Computed values

[LAK on r2SCAN geometries] rhombohedral (R3m) InGaZnO4 in which 4% of the Ga is replaced by Hf ([Hf] = 4.9×10²⁰ cm⁻³), crystal with Ga and Zn in separate layers, periodic array of neutral dopants, at the undoped r2SCAN lattice, no spin-orbit coupling (remark: not checked against measurements): Fermi-surface band velocity as a fraction of the undoped band's, corrected for folding by the dopant superlattice = 0.99, Bloch spectral weight of the unfolded band at the Fermi level EF = 99 %, Hf contribution to the band at the Fermi level = 0.4 %, host band weight on the substitution site before doping (at the Fermi surface) = 0.7 %
[ωB97M-V//ωB97X-D3(BJ)] dissociative ionization of gas-phase ScHCl2 by electron impact to give ScHCl⁺ + Cl + 2e⁻ (remark: not checked against measurements): thermodynamic threshold (T = 0 K) = 12.11 eV
[rev-vdW-DF2//r2SCAN+rVV10] 4H-SiC(0001), with one H on each top Si atom, after adsorbing 12.2 H per nm², reaction H(g) → H(surface), 0.98 nm² cell (remark: r2SCAN+rVV10 missed its lab check on metals; a rebuilt layer, which a real surface needn't reach; on the hexagonally stacked one of this polytype's two terraces): mean energy of reaction for building up this coverage from zero = -2.22 eV
[BEEF-vdW on rescaled rev-vdW-DF2 geometries] interstitial O in the subsurface of Al/Sc-terminated Al3Sc(111), the most weakly bound atom of an adsorbed layer of 4.6 O atoms/nm² (4 per cell), with the others left on the surface, most stable site up to 2.15 Å deep (remark: the same calculation in rev-vdW-DF2 missed its lab check on pure metals): energy relative to the adsorbed state O* = 0.78 eV
[DD-RSH-CAM] monoclinic Al7BN8 (Cm), Y dopant on an Al site (YAl), an ordered alloy, on the 4b site with 4 N neighbours at a mean 1.90 Å (remark: a further charge may be stable): maximum stable charge state = 3 e
[HSE] zincite (ZnO), In interstitial (In_{i}), in the lowest form on its migration path (remark: depends on the cell's size; not checked against measurements): lowest diagonal component of the elastic dipole tensor in its principal axes, for charge state +3 and a Fermi level at the valence band edge (positive if it swells the crystal) = 19.3 eV, middle of the three eigenvalues of the elastic dipole P, charge state q = +3, Fermi level pinned at the VBM, P > 0 for expansion = 24.0 eV, largest principal value of the elastic dipole tensor in charge state +3 with the Fermi level at the VBM (positive for lattice expansion) = 26.1 eV
[scalar-relativistic r2SCAN] isolated system of one neutral cesium atom and one neutral iridium atom, lowest electronic state found, head-on collision, by centre-of-mass energy (remark: not checked against measurements): r_min at 300 eV = 1.024 Å, r_min at 1000 eV = 0.769 Å, r_min at 3000 eV = 0.567 Å
[rev-vdW-DF2] bare Cu2O(111), ordered monolayer of the phosphonic acid C6H2F5O3P (R-PO(OH)2 → RPO3H* + H*, R = pentafluorophenyl, H* on a surface anion), 2.15 molecules per nm², 2 per cell (remark: this kind of calculation missed its lab check; such tilts were far too large; a non-stoichiometric surface may be more stable; a proton has passed between the heads, so the equation gives their average form; includes a rearrangement of the surface): average chain tilt angle with respect to the surface normal = 25 deg
[RPBE + defect scattering theory] OsAl (Pm-3m), Al vacancy (remark: not checked against measurements; spin-orbit coupling would change it): Δρ0/c in the dilute limit = 5.89 μΩ cm per at.%
[B2GP-PLYP-D3(BJ)//ωB97X-D3(BJ)] gas-phase dissociative electron attachment e⁻ + AuMe → Au⁻ + CH3 (remark: not checked against measurements): thermodynamic threshold (T = 0 K) = 0.49 eV
[scalar-relativistic r2SCAN] isolated system of one neutral strontium atom and one neutral osmium atom, lowest electronic state found, spin-unrestricted: ⟨S²⟩ value at R = 0.8 Å = 0.00, ⟨S²⟩ value at R = 0.9 Å = 0.00, ⟨S²⟩ value at R = 1 Å = 0.00, ⟨S²⟩ value at R = 1.1 Å = 0.00, ⟨S²⟩ value at R = 1.2 Å = 0.00, ⟨S²⟩ value at R = 1.3 Å = 0.00
[PBE0-D3(BJ)//ωB97X-D3(BJ)] product complex of the gas-phase abstraction Pt(CH3)2(cod) + OH → Pt(cyclo[CH2CH2CHCHCH2CHCHCH])(CH3)2 + H2O, doublet; cod: 1,5-cyclooctadiene (remark: not checked against measurements): ΔH(298 K) relative to separated reactants = -141.0 kJ mol⁻¹
[GGA-PBEsol] hexagonal Co (P6_3/mmc), decohesion at a (0001) layer of indium atoms substituting for cobalt, 4.78 In per nm² or 1 per 4 primitive cells of the plane, neutral cell, cut between atomic planes 1.98 Å apart: maximum local magnetic moment at a rigid opening of 2.2 Å = 1.78 μB, max. atomic magnetic moment (rigid cleavage, fully separated) = 1.79 μB
[a collision-limit estimate on ωB97M-V//PBE0-D3(BJ)] the gas-phase reaction [AlEt3]2 → 2 AlEt3 (remark: not checked against measurements): log10 of an upper bound on the high-pressure rate constant in s⁻¹ at 200 °C = 10.1, log10 of an upper bound on the high-pressure rate constant in s⁻¹ at 300 °C = 11.8, log10 of an upper bound on the high-pressure rate constant in s⁻¹ at 400 °C = 13.0
[transition-state theory on r2SCAN+rVV10] α-cristobalite SiO2(101) with 4.9 NH2 per nm², reaction NH2* + aniline → NHPh* + NH3 (surface group's replacement), 1.63 nm² cell (remark: not checked against measurements; the surface is metastable, as it has a lower form): log10 of the first-order rate constant in s⁻¹ for barrier crossing from the adsorbed state at 100 °C = -7.4, log10 of the first-order rate constant in s⁻¹ for barrier crossing from the adsorbed state at 200 °C = -3.3, log10 of the first-order rate constant in s⁻¹ for barrier crossing from the adsorbed state at 300 °C = -0.6, log10 of the first-order rate constant in s⁻¹ for barrier crossing from the adsorbed state at 400 °C = 1.3
[ωB97M-V//ωB97X-D3(BJ)] an intermediate of the gas-phase protolysis RhF6 + HI → RhF5I + HF, quartet, whose only reacting bonds are the old Rh-F and the new H-F (remark: not checked against measurements): ΔH(298 K) relative to separated reactants = -290.2 kJ mol⁻¹
[RPBE on r2SCAN geometries] cubic NiAl (Pm-3m), vacancy-mediated Co diffusion, on Ni's site, paired with a vacancy of Ni (remark: not checked against measurements): Eb(solute–vacancy), with Eb > 0 for attraction = 0.01 eV
[scalar-relativistic Hartree-Fock] an isolated pair of neutral Be and Kr atoms, lowest electronic state found, relative to the separate atoms (remark: not checked against measurements): V(r = 2.4 Å) = 1.063 eV, V(r = 2.6 Å) = 0.733 eV, V(r = 2.8 Å) = 0.494 eV, V(r = 3 Å) = 0.325 eV, V(r = 3.25 Å) = 0.187 eV, V(r = 3.5 Å) = 0.105 eV
[HSE06 (partly with r2SCAN force constants) + T-matrix and Boltzmann transport] rhombohedral ZnInGaO4 (R3m), Zr dopant on a Ga site (ZrGa), ordered model, charge +1, no free-carrier scattering, averaged over directions (remark: the same calculation in r2SCAN missed its lab check on dopants that give free carriers; the defect's scattering is probably a little low; the real, disordered material conducts heat much less well): kL (300 K, defect conc. 1e17 cm⁻³) = 25.4 W/m-K, κ_lat(300 K) at a defect concentration of 1×10¹⁸ cm⁻³ = 25.4 W/m-K, kL (300 K, defect conc. 1e19 cm⁻³) = 25.3 W/m-K, phonon thermal conductivity at 300 K and a defect density of 1 × 10²⁰ cm⁻³ = 24.1 W/m-K, 300 K lattice thermal conductivity at a defect density of 1E21 cm-3 = 18.7 W/m-K
[PBE0-D3(BJ)//ωB97X-D3(BJ)] gaseous PFBr2, name: dibromofluorophosphine (remark: not checked against measurements): AIE = 9.62 eV, electron affinity (adiabatic) = 1.56 eV, vertical detachment energy of the anion = 3.73 eV
[PBEsol on r2SCAN+rVV10 geometries] 8-cation-layer unsupported (100) slab of anatase TiO2 (space group I41/amd), 2×1 cell, with 10 H2O taken up on each face per 72 Å² cell (remark: not checked against measurements; some molecules are loosely bound and turn easily; sensitive to the arrangement of H): vacuum-level difference ΔE_vac between the two sides (absolute value) = 0.00 eV
[ωB97M-V/SMD//B3LYP-D4] water attack on Si(SiH3)(OH)2-H (a cluster analogue of silicon) with Si–H bond rupture in aqueous media, 3 further explicit waters, in pure water, associative path (remark: this method missed its lab check): contribution of the gas-phase electronic energy to Δ‡G at T = 25 °C = 39.2 kJ mol⁻¹, implicit-solvent correction to the activation free energy at 25 °C = 12.1 kJ mol⁻¹, ΔZPVE term in ΔG‡ (25 °C) = -0.8 kJ mol⁻¹, thermal enthalpy term in the activation free energy at 25 °C = -4.1 kJ mol⁻¹, −TΔS‡ at 25 °C = 50.4 kJ mol⁻¹
[HSE] beta-Si3N4 (P63/m), Hf on Si's site, net spin 1 μB at charge -1 and 0 μB at charge -2: (−/2−) CTL above the VBM = 5.04 eV, (−/2−) CTL below the CBM = 0.73 eV
[PBE0-D3(BJ)//ωB97X-D3(BJ)] gas-phase DEA reaction e⁻ + SBr → S + Br⁻ (remark: not checked against measurements): thermodynamic threshold (T = 0 K) = -0.62 eV
[transition-state theory on r2SCAN+rVV10] H-terminated Si0.75Ge0.25(001)-(2×1) at the in-plane lattice parameter of Si (−1.0% strain), reaction H* + H* → H2(g) (recombinative desorption) at neighbouring atoms of two dimers in one row (Si-H and Si-H), 2.36 nm² cell (remark: this method missed its lab check on barriers; one random arrangement of the alloy): log10 k (k in s⁻¹) at 400 °C = -3.1, log10 k (k in s⁻¹) at 600 °C = 0.9, log10 k (k in s⁻¹) at 800 °C = 3.4, log10 k (k in s⁻¹) at 1000 °C = 5.1
[DFT-LDA] perovskite polymorph of SrTiO3, (001) film at -1% biaxial strain, space group I4cm, pseudocubic axes a ≤ b, single domain at 0 K and fixed strain (remark: the same calculation in r2SCAN+rVV10 missed its lab check; a very soft mode makes the permittivity uncertain normal to the film; functionals disagree over twofold along one direction; functionals disagree on how polar it is; the cell is polar, so this may be a frozen ferroelectric's response; omits the quantum motion that keeps real SrTiO3 non-polar): Tr(ε_static)/3 = 371, zero-frequency dielectric constant for E ⊥ film plane = 710, total (electronic + ionic) dielectric constant along a = 200, static dielectric constant along b = 206, static permittivity εc = 710
[PBEsol at r2SCAN's lattice] diamond cubic Si, C–H complex (C_{Si}–H_{i}), charge -1, C3v symmetry, local vibrational mode: the 2nd highest of 4, a bend or wag of H across its bond to C, 2-fold degenerate: vibrational wavenumber in the harmonic approximation using a cell with 64 sites and a single k point = 941 cm-1
[r²SCAN] Sc at the Σ11 (113)[1-10] symmetric tilt grain boundary in fcc Rh, substituting for Rh, 8.35 solute atoms per nm²: minimum Sc-Sc distance = 2.69 Å, smallest distance between an scandium atom and any rhodium atom = 2.76 Å, scandium solute charge by Bader partitioning = 1.50 e, GB expansion along the plane normal, referenced to the clean GB = 0.22 Å
[harmonic transition-state theory on r2SCAN+rVV10//rev-vdW-DF2] the reaction Ru(acac)2(CO)2* → Ru(CH3C(O)CC(CH3)O)(acac)(CO)2* + H* on Ru/Si-terminated CsCl-type RuSi(110), acac: acetylacetonate (remark: the same calculation in rev-vdW-DF2 missed its lab check on barriers): base-10 logarithm of the forward reaction rate constant in s⁻¹ at 200 °C = 3.7, base-10 logarithm of the forward reaction rate constant in s⁻¹ at 300 °C = 5.1, base-10 logarithm of the forward reaction rate constant in s⁻¹ at 400 °C = 6.1, log10(k_rev/s⁻¹) at 300 °C, per site at unit coverages = -4.0, log10 of the reaction probability per incident gas molecule at 300 °C = -5.5
[scalar-relativistic ωB97M-V] system of two uncharged Co atoms in free space, lowest electronic state found, relative to the separate atoms (remark: not checked against measurements): V(r = 0.6 Å) = 590.2 eV, V(r = 0.7 Å) = 323.7 eV, V(r = 0.8 Å) = 186.6 eV, V(r = 0.9 Å) = 109.8 eV, V(r = 1 Å) = 65.30 eV, V(r = 1.1 Å) = 38.67 eV
[r²SCAN] O vacancy with 2 added H atoms near the amorphous Al2O3/amorphous InGaZn4O7 interface, 0.4 Å into the amorphous Al2O3 from interface 2 (remark: one site in one model; a nearby site is lower; a lower state of another sort isn't counted; includes a wider rearrangement of the stack; an unsure charge correction; a lower structure may be missing; not checked against measurements): −ΔE for the capture of 2 free H atoms, with q = +2 before and after capture = 4.83 eV
[r2SCAN on rescaled RPBE geometries] cubic Ni (Fm-3m), N interstitial (N_{i}), ferromagnetic, under 1 bar of N2, if no compound forms (remark: the same calculation in RPBE missed its lab check on heats of solution; this functional tends to overestimate metals' moments): base-10 logarithm of the solid solubility of nitrogen at 100 °C in atoms per matrix atom = -20.0, base-10 logarithm of the solid solubility of nitrogen at 400 °C in atoms per matrix atom = -13.1, base-10 logarithm of the solid solubility of nitrogen at 800 °C in atoms per matrix atom = -9.8